DFT results

compound	space group	functional	remark	mixing enthalpy with respect to C2/m Mg3Al4 and C2/m Mg3Cd4 [meV atom⁻¹]
monoclinic Al3CdMg3	#8	PBE	doubtful: it includes the strain energy of another functional's geometry	13.84